PBE+D3(BJ) predicts that a sheet of W2S3Te (Pmn21) (1 layer) (remark: doubtful) has an electron affinity χ of 4.19 eV.